According to transition-state theory on ωB97M-V//r2SCAN+rVV10, tetrakis(dimethylamido)hafnium adsorbed on a full inhibitor layer of 1,3-diisopropylimidazol-2-ylidene (bound by IiPr + H* → C9H17N2*; 0.7 per nm²) on OH-terminated amorphous SiO2 (4.1 OH nm⁻²) (1.45 nm² supercell) (remark: not checked against measurements; one patch of a glass that a learned potential made; the slab has a lower form; with estimated vibrations) has an Arrhenius Ea for molecular desorption at 250 °C of 1.44 eV, a log10[k_des,mol (s⁻¹)] at 150 °C of 5.2, a log10[k_des,mol (s⁻¹)] at 250 °C of 8.5 and a log10[k_des,mol (s⁻¹)] at 350 °C of 10.7.

According to transition-state theory on rev-vdW-DF2//r2SCAN+rVV10, TiCl4 adsorbed on a full inhibitor layer of acetylacetone (enol) (bound by Hacac → C5H7O2* + ½ H2; 2.5 per nm²) on clean Ru(0001) surface (1.57 nm² supercell) (remark: not checked against measurements; with estimated vibrations) has an Arrhenius Ea for molecular desorption at 250 °C of 0.55 eV, a log10[k_des,mol (s⁻¹)] at 150 °C of 9.6, a log10[k_des,mol (s⁻¹)] at 250 °C of 10.9 and a log10[k_des,mol (s⁻¹)] at 350 °C of 11.7.

According to transition-state theory on rev-vdW-DF2//r2SCAN+rVV10, tetrakis(dimethylamido)titanium adsorbed on clean W(110) surface (1.13 nm² supercell) (remark: this method missed its lab check on desorption) has an Arrhenius Ea for molecular desorption at 250 °C of 3.25 eV, a log10[k_des,mol (s⁻¹)] at 150 °C of -14.8, a log10[k_des,mol (s⁻¹)] at 250 °C of -7.4, a log10[k_des,mol (s⁻¹)] at 350 °C of -2.3 and a log10[k_des,mol (s⁻¹)] at 450 °C of 1.3.

According to transition-state theory on optB88-vdW//r2SCAN+rVV10, dichlorobis(cyclopentadienyl)hafnium adsorbed on OH-terminated amorphous HfO2 (6.7 OH nm⁻²) (1.19 nm² supercell) (remark: not checked against measurements; one patch of a glass that a learned potential made) has an Arrhenius Ea for molecular desorption at 250 °C of 1.39 eV, a log10[k_des,mol (s⁻¹)] at 150 °C of 1.0, a log10[k_des,mol (s⁻¹)] at 250 °C of 4.2, a log10[k_des,mol (s⁻¹)] at 350 °C of 6.3 and a log10[k_des,mol (s⁻¹)] at 450 °C of 7.9.

At the transition-state theory on r2SCAN+rVV10 level, bis(ethylcyclopentadienyl)ruthenium adsorbed on a full inhibitor layer of methanesulfonic acid (bound by MeSO3H + NH2* → CH3SO3* + NH3; 3.4 per nm²), less one molecule per cell, on a-Si3N4 surface bearing 4.3 NH2 groups and 4.3 NH groups per nm² (1.16 nm² supercell) (remark: not checked against measurements; one patch of a glass that a learned potential made; the slab has a lower form; with estimated vibrations) shows an Arrhenius Ea for molecular desorption at 250 °C of 0.77 eV, a log10(ν_des / s⁻¹) for desorption of the intact molecule at 250 °C of 18.2, a log10[k_des,mol (s⁻¹)] at 150 °C of 9.0, a log10[k_des,mol (s⁻¹)] at 250 °C of 10.8 and a log10[k_des,mol (s⁻¹)] at 350 °C of 12.0.

According to transition-state theory on optB88-vdW//r2SCAN+rVV10, MoO2Cl2 adsorbed on a full inhibitor layer of CF3C2H4SH (bound by CF3C2H4SH + OH* → C3H4SF3* + H2O; 2.7 per nm²) on amorphous Al2O3 with 7.2 OH per nm² (1.11 nm² cell) (remark: not checked against measurements; one patch of a glass that a learned potential made; the slab has a lower form; with estimated vibrations) has an Arrhenius Ea for molecular desorption at 400 °C of 1.28 eV, a log10[k_des,mol (s⁻¹)] at 250 °C of 4.9, a log10[k_des,mol (s⁻¹)] at 400 °C of 7.7 and a log10[k_des,mol (s⁻¹)] at 550 °C of 9.4.